Calculated properties

RPBE//r2SCAN+rVV10 gives the reaction N-H* + AlMe3 → N-AlMe2* + CH4 (first ligand exchange) on β-Si<sub>3</sub>N<sub>4</sub>(0001) terminated with 6.0 NH<sub>2</sub> and 6.0 NH groups per nm² (surface cell area 1.50 nm²) (remark: not checked against measurements) an E<sub>ads</sub> before reaction (negative = bound) of -0.50 eV, a reaction energy from separated reactants to separated products of -0.87 eV, a reaction energy at the most stable site found, from separated reactants to separated products of -0.66 eV, a reaction energy to the adsorbed product state, referenced to the separated reactants, before desorption of -0.71 eV and an energy cost of desorbing the gaseous product from the surface of -0.16 eV.
CCSD(T)//ωB97X-D3(BJ) gives the electron-induced loss of a singly charged fluorine cation from gas-phase RhOF<sub>2</sub> leaving neutral RhOF and 2 free electrons (remark: not checked against measurements; some of this molecule's thresholds have a large triples correction) a reaction threshold energy from thermochemistry at 0 K of 20.79 eV.
HSE predicts that Hf<sub>0.5</sub>Zr<sub>0.5</sub>O<sub>2</sub>:(V,N) in the polar Pca2₁ phase, 12.5% cation-site V and 6.25% anion-site N (fully relaxed, single Hf<sub>14</sub>Zr<sub>14</sub>V<sub>4</sub>O<sub>60</sub>N<sub>4</sub> SQS) (remark: not checked against measurements; the polar phase is strongly distorted; uncertain, as one strain is very soft) has a Hill-averaged bulk modulus of 153 GPa and a shear modulus (Voigt–Reuss–Hill average) of 72 GPa.
RPBE//rev-vdW-DF2 predicts that Ni(CO)4 adsorbed on Al/Ni-terminated NiAl(110) precovered with 22.4 Ni per nm² (0.94 nm² cell) (remark: the same calculation in rev-vdW-DF2 missed its lab check on clean surfaces; the surface itself rearranges; an adsorbed state may be short-lived; it may split as it lands; it binds differently on the clean surface) has an E<sub>ads</sub> − E<sub>ads</sub>(clean surface), positive if weaker of -2.13 eV.
r2SCAN+rVV10 gives the etch step (*Ge)2(*GeH)GeF + H2O(g) → (*Ge)(*GeH)GeF(OH) + *GeH (H2O breaking the Ge-Ge back bond) on (2×1)-reconstructed Ge(100) surface with each dimer atom capped by a single H (1.28 nm² supercell) a product Ge-O bond length (new bond) of 1.79 angstrom and a product Ge-H bond length (new bond) of 1.54 angstrom.
LAK with a full core hole on r2SCAN geometries gives an O atom (of a hydroxyl; neighbours In at 2.23 Å (which has 6 O), In at 2.32 Å (6 O), In at 2.33 Å (6 O); H at 0.970 Å; 0.97 Å from the defect) at interstitial H (charge +1; as a hydroxyl; nearest metals In at 2.5 Å, In at 2.6 Å, In at 2.7 Å, In at 2.8 Å and In at 3.0 Å) in non-crystalline In<sub>2</sub>O<sub>3</sub> (remark: such values missed their lab check; a learned potential made the glass) an O K-edge XANES onset shift (same atom, with defect minus without) of 1.92 eV and an O K-edge XAS centroid shift vs. the same atom in the defect-free structure of 0.83 eV.
r2SCAN on HSE06 geometries gives interstitial F in wurtzite GaN [P63mc] (charge 0, spin 1/2, about Cs symmetry, nucleus: Ga with 4 N at 1.88 to 1.95 Å, 1.88 Å from the atom with the most spin) (remark: this charge is never the stable one) a ⁶⁹Ga quadrupole coupling constant of 17.9 MHz and a net unpaired spin inside the atomic Voronoi polyhedron of -0.005 electrons.
HSE06-D3(BJ)//r2SCAN+rVV10 predicts that the reaction Si-H* + MoCl5 → Si-MoCl4* + HCl (ligand exchange on a hydrogen-ended surface) on Si(100)-2×1 with both atoms of every dimer capped by a single H (surface cell area 1.18 nm²) (remark: not checked against measurements) has a transition-state energy relative to the adsorbed state of 0.63 eV, a transition state energy with respect to the isolated reactants of -0.33 eV, a reverse activation barrier measured from the adsorbed final state of 0.66 eV and an overall energy barrier including desorption (largest rise from any state to a later one) of 0.63 eV.
r2SCAN+rVV10 predicts that single Bi atom on free-standing graphene with a six-atom vacancy (one ring removed) whose 6 edge atoms are each terminated by one H (remark: this method missed its lab check) has a binding energy at the most stable site, relative to the free atom (positive = bound) of 0.27 eV, an E<sub>TS</sub> − E<sub>free</sub> atom for penetration through the sheet of 1.68 eV, an energy change on moving one Bi atom from the bulk to its most stable site of 2.28 eV, an E<sub>f</sub> of the penetration transition state (μ_Bi = bulk Bi) of 4.23 eV, a ΔE<sub>min</sub> (ref. adatom on pristine sheet) of -0.09 eV and a relative energy of the pass-through transition state (zero: adatom on pristine sheet) of 1.86 eV.
rev-vdW-DF2 predicts that an ordered monolayer of the silanetriol C4H12O3Si (O-H* + R-Si(OH)3 → O-Si(OH)2R* + H2O, R = butyl) on SiO<sub>2</sub>(0001) (α-quartz, 9.7 geminal SiOH/nm²) (packing density 3.25 molecules/nm², 2 per supercell) (remark: the silanes aren't cross-linked; includes a rearrangement of the surface) has a total number of gauche linkages in the tails of 0 per cell, an average number of bonds to the surface of 1 per molecule and a bond length ⟨r(Si_mol–O_surf)⟩ of 1.67 angstrom.
ωB97M-V//ωB97X-D3(BJ) gives the gas-phase silylation TiCpCl3 + Si2H6 → Ti(SiH3)CpCl2 + SiH3Cl (remark: not checked against measurements) a 298 K activation enthalpy for the singlet channel measured from the separated-reactant asymptote of 190.2 kJ mol⁻¹.
transition-state theory on r2SCAN+rVV10 gives one Ar atom in amorphous Al2O3 (at one cell's bottleneck, in a ring of 6 Al and 6 O atoms, centred 1.42 Å from the nearest atom of the undisturbed glass, closest contact Ar to Al 2.45 Å) (remark: not checked against measurements; a learned potential made the glass; bonds of the glass change; uncertain by an order of magnitude or more; a real film may be far more permeable) a log10(P in mol/m/s/Pa) for the given cell, dilute-gas regime, 25 °C of -91.0, a log10(P in mol/m/s/Pa) for the given cell, dilute-gas regime, 200 °C of -62.5 and a log10(P in mol/m/s/Pa) for the given cell, dilute-gas regime, 400 °C of -48.1.
GGA-PBEsol predicts that Ca<sub>Si</sub> in 4H-SiC [P6<sub>3</sub>mc, #186] (+1 charge state with 3 unpaired electrons, at the Si k site of the 4H polytype) (remark: its small supercell probably lowers the symmetry; from a small supercell, whose images affect the defect strongly) has a d_Ca–C (3 nearest C) of 2.24 angstrom, a k<sub>stretch</sub>(Ca–C) for the 3 nearest C atoms of 7.4 eV/Å², a Ca–C distance (4th nearest C atom) of 2.30 angstrom and a spring constant along the line from calcium to the 4th closest carbon atom of 5.6 eV/Å².
r²SCAN predicts that an O atom (bonded to 2 Ga and 1 Zn; 3.05 Å from the defect) at interstitial H (charge -1; as H on metal; nearest metals Zn at 1.7 Å, Zn at 1.8 Å, Zn at 3.5 Å, Ga at 3.6 Å and In at 3.7 Å) in low-density amorphous InGaZnO<sub>4</sub> (5.24 g/cm³) (remark: not checked against measurements; a learned potential made the glass; usually not the lowest form at this charge; includes a lasting rearrangement of the glass; without the cell's charged background, about 0.2 eV higher per unit of positive charge; with the core hole its sign may differ) has an O 1s BE shift (initial state only) vs. mean O BE of the defect-free film of 0.07 eV and an initial-state chemical shift of the O 1s XPS binding energy from the same atom's defect-free value of 0.02 eV.
r²SCAN gives Ge_Al at the (110) APB in cubic IrAl [Pm-3m, #221] (fault vector 1/2[1-11], slid laterally off the ideal configuration) (remark: not checked against measurements; the reference site may not be converged) a ΔE<sub>seg</sub> (site adjacent to the fault plane, nearest position, negative = segregation favored) of -1.332 eV.
RPBE predicts that the Al adatom on Al/Mo-terminated A15 Mo3Al(211) (most stable termination, unreconstructed) (remark: the same calculation in r2SCAN missed its lab check on pure metals' adatoms; this ideal face wouldn't be stable in equilibrium) has a hopping barrier along [01-1] of 1.33 eV, a diffusion barrier E<sub>m</sub> perpendicular to [01-1] of 1.11 eV and a migration energy perpendicular to [01-1] referenced to the lowest metastable state on the path of 0.90 eV.